- CoNiGeSi (space group P2₁, monoclinic), +1.2% [100] uniaxial strain: PBE mean density of states in a window of roughly ±0.2 eV centred on EF 0.477 states/eV per atom, strain energy per atom 0.839 meV/atom, stress along the uniaxial loading direction (positive for tension) 1.867 GPa
- GdIn (space group Pm-3m): r2SCAN (remark: doubtful) mean density of states in a window of roughly ±0.2 eV centred on EF 0.659 states/eV per atom, spin polarization near the Fermi level 26.70 %
- GaBNSb (space group P3m1, trigonal): r2SCAN mean density of states in a window of roughly ±0.2 eV centred on EF 0.303 states/eV per atom
- TiTaNb2Ru4 (space group Amm2), at 6 GPa: LDA mean density of states in a window of roughly ±0.2 eV centred on EF 0.942 states/eV per atom
- ZrCd₂ (space group I4/mmm, tetragonal), +3% (001) biaxial strain, out-of-plane dimension fixed: PBE mean density of states in a window of roughly ±0.2 eV centred on EF 0.719 states/eV per atom, Fermi velocity averaged over the Fermi surface 4.778 10⁵ m/s, strain energy per atom 19.16 meV/atom, average of the two in-plane principal stresses (tension taken as positive) 4.286 GPa
- Pb₂ZrTaO₆ (space group P4/mmm, tetragonal), constrained to the Ba₂ZrTaO₆ lattice: PBEsol mean density of states in a window of roughly ±0.2 eV centred on EF 0.445 states/eV per atom
- K₂TiMoO₆ (space group P4/mmm, tetragonal), constrained to the K₂ZrMoO₆ lattice: PBEsol mean density of states in a window of roughly ±0.2 eV centred on EF 0.101 states/eV per atom
- AlCu (space group R3̄m, rhombohedral), +2.4% (101̄0) biaxial strain, out-of-plane dimension fixed: PBE mean density of states in a window of roughly ±0.2 eV centred on EF 0.337 states/eV per atom, strain energy per atom 11.15 meV/atom, average of the two in-plane principal stresses (tension taken as positive) 5.340 GPa
- Ni₂InSb (space group Pmma, orthorhombic), -1% [001] uniaxial strain: PBE mean density of states in a window of roughly ±0.2 eV centred on EF 0.472 states/eV per atom, strain energy per atom 0.528 meV/atom, stress along the uniaxial loading direction (positive for tension) -1.020 GPa
- PtNiSi (space group P6₃/mmc, hexagonal): r2SCAN mean density of states in a window of roughly ±0.2 eV centred on EF 0.514 states/eV per atom
- bcc In: PBEsol mean density of states in a window of roughly ±0.2 eV centred on EF 0.462 states/eV per atom, Fermi velocity averaged over the Fermi surface 15.13 10⁵ m/s
- Ni₃Sn₃Sb (space group Cm, monoclinic): vdW-DF-C09 mean density of states in a window of roughly ±0.2 eV centred on EF 0.437 states/eV per atom
- AgCuNiSn (space group F4̄3m, cubic): LDA mean density of states in a window of roughly ±0.2 eV centred on EF 0.418 states/eV per atom, Fermi velocity averaged over the Fermi surface 7.947 10⁵ m/s
- YLuSbBi (space group R3m, rhombohedral), constrained to the YLuAsBi lattice: r2SCAN mean density of states in a window of roughly ±0.2 eV centred on EF 0.127 states/eV per atom
- NbTi₃Si₄ (space group Pmmm, orthorhombic), biaxial ε∥ = +0.75%, (100) plane: PBE mean density of states in a window of roughly ±0.2 eV centred on EF 0.619 states/eV per atom, strain energy per atom 0.970 meV/atom, average of the two in-plane principal stresses (tension taken as positive) 1.536 GPa
- La2MoN2O2 (space group P-6m2): PBEsol mean density of states in a window of roughly ±0.2 eV centred on EF 0.259 states/eV per atom, largest local magnetic moment (spin contribution) 0.886 μB